[transition-state theory with Eckart tunneling on ωB97M-V//ωB97X-D3(BJ)] the gas-phase reaction MoO2(acac)2 + SiH(NH2)3 → MoH(O)(OSi(NH2)3)(acac)2, second reactant: a molecular model of a hydride on nitride; surface modeled: silicon nitride; acac: acetylacetonate (remark: not checked against measurements): log10 k at 100 °C (high-pressure limit, k in cm³ molecule⁻¹ s⁻¹) = -28.6, log10 k at 200 °C (high-pressure limit, k in cm³ molecule⁻¹ s⁻¹) = -26.1, log10 k at 300 °C (high-pressure limit, k in cm³ molecule⁻¹ s⁻¹) = -24.5, log10 k at 400 °C (high-pressure limit, k in cm³ molecule⁻¹ s⁻¹) = -23.3
[transition-state theory with Eckart tunneling on r2SCAN-D4//ωB97X-D3(BJ)] protonolysis reaction RuCl4 + CH3CH(CH3)OH → Ru(CH3CH(CH3)O)Cl3 + HCl in the gas phase (remark: the same calculation in ωB97M-V missed its lab check on rates; a ground state's spin is unsure): log10 k at 100 °C (high-pressure limit, k in cm³ molecule⁻¹ s⁻¹) = -14.5, log10 k at 200 °C (high-pressure limit, k in cm³ molecule⁻¹ s⁻¹) = -14.6, log10 k at 300 °C (high-pressure limit, k in cm³ molecule⁻¹ s⁻¹) = -14.6, log10 k at 400 °C (high-pressure limit, k in cm³ molecule⁻¹ s⁻¹) = -14.6